Calculations on Ag(100) (Fm-3m) deposited on SrTiO3(100) (Pm-3m) with r2SCAN+rVV10 with HSE06 band edges (remark: this method failed a lab check: a barrier's change between two metals on one substrate) yield an electron barrier height of 0.201 eV and a hole barrier height of 3.13 eV.

With r2SCAN+rVV10 with HSE06 band edges, we obtain for CoSn2(110) (I4/mcm) deposited on HgF2(100) (Fm-3m) (remark: this method failed a lab check: a barrier's change between two metals on one substrate) an electron barrier height of 0.0138 eV and a hole barrier height of 2.47 eV.